An O atom (bonded to 1 In and 2 Ga at 1.82 to 2.09 Å) in non-crystalline InGaZnO4 formed by cooling at 270 kelvin per picosecond (defect-free, quenched sample 1) was studied in r2SCAN with semicore states (remark: such values missed their lab check; a learned potential made the glass), where its ¹⁷O quadrupole coupling constant (C_Q) equals 4.78 MHz.